Simulation summary

## Ni2Si4Zr3 (C2/m)
r2SCAN+rVV10 results
E_form: -0.9 eV/atom